DFT results

SevenNet-l3i5 (machine-learned potential) run on GaB5P6 (P3m1) finished: mean atomic volume = 12.8 Å3/atom
PET-MAD-S 1.6 (machine-learned potential) run on NiFr2H4 (I4/mmm), 3 GPa finished: mean atomic volume = 21.5 Å3/atom
r2SCAN+D3(BJ) run on C7H8O2Se (P-1) finished: mean atomic volume = 9.8 Å3/atom
DFT-PBEsol run on FeTi3Te6 (R-3) finished: mean atomic volume = 22.1 Å3/atom
DFT-PBEsol run on Mg3Al2P4 (C2/c) finished: mean atomic volume = 19.5 Å3/atom
DFT-r2SCAN run on AlPt6Y2 (C2/m), (001) in-plane biaxial strain of +1.5% finished: mean atomic volume = 18.3 Å3/atom
DFT-PBEsol run on CaNiSb2 (P4/nmm) finished: mean atomic volume = 22.4 Å3/atom
PET-OMat-S (machine-learned potential) run on MoW3Nb (Fmm2), 8 GPa finished: mean atomic volume = 16.0 Å3/atom